aqueous half-reaction [Cu(C5HF6O2)(H2O)4]⁺ + e⁻ → [Cu(C5HF6O2)(H2O)2] + 2 H2O, ligand, in any protonation state: hexafluoroacetylacetonate by PBE0-D3(BJ)/SMD//B3LYP-D4 with 12 explicit outer waters (remark: the method's mean absolute error on like measurements is 0.19 V) → standard electrode potential relative to the standard hydrogen electrode (SHE) 0.15 V
cathodic half-reaction [TiOCl2(OH)(H2O)2]⁻ + H⁺ + e⁻ → [TiCl2(OH)2(H2O)2]⁻ in aqueous medium by PBE0-D3(BJ)/SMD//B3LYP-D4 with no outer waters (remark: the same calculation in ωB97M-V/SMD missed its lab check; the method's mean absolute error on like measurements is 0.38 V) → standard electrode potential relative to the standard hydrogen electrode (SHE) -0.23 V
the aqueous half-reaction [WO2F(OH)(H2O)2] + H⁺ + e⁻ ⇌ [WOF(OH)2(H2O)2] by ωB97M-V/SMD//B3LYP-D4 with no outer waters (remark: this method missed its lab check; the method's mean absolute error on like measurements is 0.49 V) → standard electrode potential relative to the standard hydrogen electrode (SHE) -0.45 V
cathodic half-reaction [Cu(C6H4O2)2]²⁻ + e⁻ → [Cu(C6H4O2)2]³⁻ in aqueous medium, ligand, in any protonation state: catecholate by PBE0-D3(BJ)/SMD//B3LYP-D4 with 12 explicit outer waters (remark: the method's mean absolute error on like measurements is 0.19 V) → standard electrode potential relative to the standard hydrogen electrode (SHE) -0.82 V
electrode reaction [Cu(NH2OH)3(H2O)3]²⁺ + e⁻ = [Cu(NH2OH)3]⁺ + 3 H2O in aqueous solution, ligand, in any protonation state: hydroxylamine by r2SCAN-D4/SMD//B3LYP-D4 with no outer waters and a literature proton hydration energy (remark: the same calculation in ωB97M-V/SMD missed its lab check; the method's mean absolute error on like measurements is 0.26 V) → standard electrode potential relative to the standard hydrogen electrode (SHE) 0.16 V
[TiOF(OH)3]²⁻(aq) + H⁺(aq) + e⁻ ⇌ [TiF(OH)4]²⁻(aq) by r2SCAN-D4/SMD//B3LYP-D4 with 12 explicit outer waters (remark: the method's mean absolute error on like measurements is 0.30 V) → standard electrode potential relative to the standard hydrogen electrode (SHE) -1.13 V
redox pair [CuF2(H2O)4]⁺/[CuF2(H2O)4]⁰ (aqueous, n = 1) by ωB97M-V/SMD//B3LYP-D4 with no outer waters and a literature proton hydration energy (remark: this method missed its lab check; the method's mean absolute error on like measurements is 0.49 V) → standard electrode potential relative to the standard hydrogen electrode (SHE) 3.02 V
aqueous [VCl5(H2O)] + e⁻ = [VCl5(H2O)]⁻ by r2SCAN-D4/SMD//B3LYP-D4 with 12 explicit outer waters (remark: the method's mean absolute error on like measurements is 0.30 V; a species often fell apart among outer waters) → standard electrode potential relative to the standard hydrogen electrode (SHE) 1.65 V